NdCr19O48 (R3, No. 146) by r2SCAN+U (remark: 4f levels left out) => theoretical bandgap 1.79 eV
Hg3Ga2S2Cl4(11-1) (C2/m, No. 12) by DFT-r2SCAN => E_vac − E_VBM 6.53 eV
WC-type CrC (P-6m2, No. 187) by DFT-r2SCAN => theoretical density 6.49 g/cm³, energy above the convex hull of competing phases 89 meV per atom, cohesive energy 5.47 eV per atom, N(EF) 0.30 per eV per atom
Gd3Si2B2 (Immm, No. 71) by DFT-r2SCAN (remark: the magnetic order is undecided) => maximum local magnetic moment 7.28 Bohr magnetons, magnetization 2.13 T, absolute spin polarisation at the Fermi level 23 %, energy by which FM order is favored over the best competing order 1 meV per magnetic atom
HfTi2B6 (P6/mmm), element: Hf by r2SCAN+rVV10, harmonic => r2SCAN rms vibrational amplitude of Hf per Cartesian direction at 298 K 0.041 angstrom
Cu3TaTe4 (I-4c2, No. 120) by DFT-r2SCAN => net spin moment 0.00 μ_B/atom
zinc-blende GaN (F-43m) by r2SCAN, of the electrons alone, at long wavelengths => birefringence Δn 0.000, real part of the refractive index 2.346; vs observed: refractive index = 2.25 (zincblende, at 1550 nm)
Ra4Ba2Hf5TiO18 (C2/m) by r2SCANh => theoretical direct gap Eg^dir 4.04 eV, theoretical density 9.20 g/cm³, energy above the convex hull of competing phases 11 meV per atom